Calculated properties

According to rev-vdW-DF2 on r²SCAN+rVV10 geometries, one Mn atom on a free-standing trigonal-prismatic (1H) WS2 monolayer missing two adjacent S atoms from its upper face (remark: not checked against measurements; assumes that the spin changes freely) has a penetration barrier from above, relative to the landing site of 3.35 eV and a through-sheet diffusion barrier from below, starting at the landing site of 1.29 eV.

According to rev-vdW-DF2 on r²SCAN+rVV10 geometries, one Li atom on free-standing pristine graphene, at 4% biaxial tension (remark: not checked against measurements) has a permeation barrier across the sheet, referenced to the landing site of 5.80 eV.

At the HSE06+rVV10 on r²SCAN+rVV10 geometries level, one Fe atom on free-standing monolayer 1T-TiS2 with one S vacancy in the upper face (remark: not checked against measurements) shows a penetration barrier from above, relative to the landing site of 1.06 eV and a through-sheet diffusion barrier from below, starting at the landing site of 1.14 eV.

According to r²SCAN+rVV10 on rev-vdW-DF2 geometries, one Mg atom on free-standing pristine monolayer 1H-TaS2 (remark: not checked against measurements; noisy, as this method makes the sheet falsely magnetic) has a permeation barrier across the sheet, referenced to the landing site of 4.47 eV.

At the RPBE on r²SCAN+rVV10 geometries level, single Pd atom on S-deficient freestanding monolayer 1T-HfS2, with a closest pair of S atoms removed from the top and bottom surfaces (remark: not checked against measurements; leaving the opening costs more) shows a permeation barrier across the sheet, referenced to the landing site of 1.55 eV.

At the HSE06+rVV10 on r²SCAN+rVV10 geometries level, Hf adatom on free-standing graphene with a divacancy having 4 edge C atoms substituted by O (remark: not checked against measurements; leaving the opening costs more) shows a permeation barrier across the sheet, referenced to the landing site of 1.46 eV.

At the HSE06+rVV10 on r²SCAN+rVV10 geometries level, single Au atom on freestanding pristine hexagonal bilayer SiO2 (remark: not checked against measurements; a trap on the path costs more to leave) shows a permeation barrier across the sheet, referenced to the landing site of 0.64 eV.

At the r²SCAN+rVV10 level, one Ca atom on free-standing pristine monolayer 1H-WSe2 (remark: not checked against measurements) shows a permeation barrier across the sheet, referenced to the landing site of 4.41 eV.